DFT results

Compound & System & Theory & Remark & Zn 2p3/2 binding-energy shift from the gas-phase ZnEt2 reference (Zn bonded to 2 C) [eV] \\
\hline
pristine (-111) facet of m-ZrO2 & Zn atom (bonded to 2 C, and to 2 O of the surface) of intact adsorbed ZnEt2, adsorbed at an areal density of 0.75/nm² & HSE06 ΔSCF on r2SCAN+rVV10 geometries & not checked against measurements & -2.18 \\